crystal & functional & molecular dipole moment [D] & HOMO level [eV] & computed HOMO-LUMO energy gap [eV] & zero-point vibrational energy (ZPVE) [kJ/mol] & S°_298 [J/(mol K)] & harmonic wavenumber of the strongest infrared band [cm-1] \\
\hline
gaseous ZnMe(iBu) & PBE0-D3(BJ) & 0.41 & -6.80 & 6.51 & 409.5 & 401 & 3092 \\
gaseous Mo(CO)5(PF3) & PBE0-D3(BJ) & 0.16 & -7.32 & 5.43 & 137.2 & 563 & 2094 \\